compound, system, theory, remark, result
C54 TiSi2(001)/TiN(111) (N-terminated) coincidence interface with P at a substitutional Si site, "one solute in every 1.38 nm², 7:19 surface cells coincident, 4.2° twist, TiN lattice strained by -3.1% and -3.6%, axes ordered from a (shortest) to c (longest)", RPBE, "the same calculation in r2SCAN missed its lab check; an idealized interface, with no sites tried inside the TiN; may depend strongly on the coverage; the host has moments that may be an artifact; the conductor would break within itself first; the fracture surfaces are metastable", "ΔW_sep per solute atom (Rice-Wang), solute on the TiSi2 fracture surface, negative for embrittlement -1.00 eV"
Sb at the coincidence-site interface joining Mo(110) to TiN(001), "A = 0.84 nm² per solute, coincidence lattice of 12:10 surface meshes, azimuthal rotation 26.2°, TiN strained by -1.9% and -4.1%", r2SCAN meta-GGA, "this method missed its lab check; an idealized interface, with no sites tried inside the TiN; the fracture surfaces are metastable", "ΔW_sep per solute atom (Rice-Wang), solute on the TiN fracture surface, negative for embrittlement 0.45 eV; shift in the work of separation per unit interface area due to segregation, for cleavage leaving the solute on TiN 0.09 J/m²"
Cl at the Σ13 (510)[001] symmetric tilt grain boundary in bcc Mo, solute concentration at the boundary of 1 atom/0.76 nm², r2SCAN meta-GGA, only its sign was checked against measurements, "ΔW_sep per solute atom (Rice-Wang), as-cleaved solute site, negative for embrittlement -3.85 eV; W_sep(segregated) − W_sep(clean), as-cleaved solute position -0.81 J/m²"
C interstitial at the coincidence-site-lattice interface between tetragonal WSi2(110) and N-terminated TiN(111), "A = 0.71 nm² per solute, coincidence lattice of 4:9 surface meshes, azimuthal rotation 0.2°, TiN strained by 1.2% and 0.4%", RPBE, "the same calculation in r2SCAN missed its lab check; an idealized interface, with no sites tried inside the TiN; the fracture surfaces are metastable", "ΔW_sep per solute atom (Rice-Wang), solute on the WSi2 fracture surface, negative for embrittlement -0.84 eV"
O substituting for N at the Σ7 (21-30) twin boundary in WC-type TaN, solute concentration at the boundary of 1 atom/0.90 nm², RPBE, not checked against measurements; the cut leaves faces that lie above the crystal's plain ones, "change in Griffith work of interfacial separation per solute atom (Rice-Wang, negative if embrittling), solute at the energetically preferred site on either fracture surface -0.80 eV"
Sn solute at the (10-13)[1-210] symmetrical tilt grain boundary in hcp Ru, solute concentration at the boundary of 1 atom/0.67 nm², r2SCAN meta-GGA, only its sign was checked against measurements; the host has moments that may be an artifact, "ΔW_sep per solute atom (Rice-Wang), as-cleaved solute site, negative for embrittlement -2.00 eV; W_sep(segregated) − W_sep(clean), as-cleaved solute position -0.48 J/m²"
Mo-site P substitution at the coincidence interface joining tetragonal MoSi2(110) to Ru(0001), "area per solute 1.24 nm², surface cell ratio 7:19, relative rotation 4.2°, residual Ru strain 1.6% / 1.3%", RPBE, "the same calculation in r2SCAN missed its lab check; an idealized interface, with no sites tried inside the Ru; the conductor would break within itself first", "ΔW_sep per solute atom (Rice-Wang), solute on the MoSi2 fracture surface, negative for embrittlement -1.10 eV"
Mo at the Σ3 (111)[1-10] symmetric tilt grain boundary in bcc W, one solute atom per 0.70 nm², r2SCAN meta-GGA, only its sign was checked against measurements, "ΔW_sep per solute atom (Rice-Wang), as-cleaved solute site, negative for embrittlement 0.02 eV; W_sep(segregated) − W_sep(clean), as-cleaved solute position 0.00 J/m²"